DFT results

Q: What does revPBE give for the (0 0 1) facet of V2NbTa2C5 in Immm, no. 71 (7.7 Å thick)?
A: The calculated band gap is 0.00 eV.

Q: What does vdW-DF-C09 give for a nanosheet of yttrium monochloride in R-3m, no. 166 (number of layers: 1)?
A: The density of states within about 0.2 eV of the Fermi level is 1.584 states/eV per atom.

Task: estimate the r2SCAN result for neutral V_{Sn} in MgSnP2 in I-42d, no. 122 (calculated in a cell of 32 atoms).
Answer: net spin moment of the cell 2.005 μB and largest spin moment on one atom 0.216 μB

Q: What does PBEsol give for Hg substituting for Ga in LiGaSSe in Pmn21 (1 in 8) (remark: doubtful: the moment doesn't fit the electron count, so bands are partly filled on this k-mesh)?
A: The net spin moment of the cell is 0.555 μB and the largest spin moment on one atom is 0.081 μB.